Simulation summary

Crystal	Symmetry	Case	Method	Result
layered perovskite Sr2VO4	-	-	mBEEF	total magnetic moment per atom 0.14 Bohr magnetons per atom
HfZr2SiO8	I-42m	at p = 10 GPa	PBEsol	cell volume per atom 10.1 Å^3/atom